Simulation summary

| compound | symmetry | theory | calculated band gap [eV] |
|---|---|---|---|
| Rb$_{2}$YGaSi$_{4}$O$_{12}$ | #15 | r²SCAN | 4.93 |
| NaCoFeF$_{6}$ | #163 | HSE | 3.27 |
| Sr2HfSnO6 | P21/c | HSE | 5.96 |
| TcI$_{4}$ | #13 | HSE | 1.45 |
| CrCoRuAl | #216 | HSE | 0.46 |
| Ca$_{3}$CoGa$_{3}$Ge$_{2}$ | #189 | r²SCAN | 0.00 |
| FrRbI$_{2}$ | #166 | HSE | 4.69 |
| MgZnSe$_{2}$ | #160 | HSE | 2.77 |
| AuCa2N | R-3m | r²SCAN | 0.94 |
| AgNiF$_{3}$ | #167 | r2SCAN+U | 2.50 |
| Rb$_{3}$LaNp$_{2}$O$_{9}$ | #164 | HSE | 3.66 |
| Ba$_{3}$MgSb$_{2}$O$_{9}$ | #164 | HSE | 2.44 |
| Pu(OH)$_{2}$Br | #11 | HSE | 3.29 |
| Mg$_{3}$In$_{2}$Ga | #65 | r²SCAN | 0.00 |
| PdB$_{2}$S$_{4}$O$_{16}$ | #2 | GW (G0W0 from r2SCAN) | 4.82 |
| C$_{2}$H$_{9}$GaN$_{2}$ | #9 | HSE | 5.29 |